Calculated properties

Task: estimate the hybrid DFT (HSE06) result for VAgGa2 [P4/mmm].
Answer: density of electronic states g(E) within roughly 0.2 eV on either side of the Fermi level 0.332 states/eV per atom